| formula | space group | system | method | result |
|---|---|---|---|---|
| RhNiP | P31m | - | rVV10 | density of states within about 0.4 eV of the Fermi level 0.480 states/eV per atom |
| trigonal Ni2CoFe | P-3m1 | - | MEAM (force field) | shear modulus (Hill average) 81.25 GPa; Young's modulus (Hill average) 214.7 GPa; elastic constant C11 324.8 GPa; elastic constant C12 147.6 GPa; elastic constant C13 130.7 GPa; elastic constant C33 334.6 GPa |
| tetragonal Zn2CdMg2Te5 | I-4m2 | - | AM05 | electron effective mass 0.12 m_e |
| Hf2PdAl3 | P63/mmc | Si substituting for Al, 1 in 18 | r²SCAN+rVV10 | substitution energy -0.15 eV |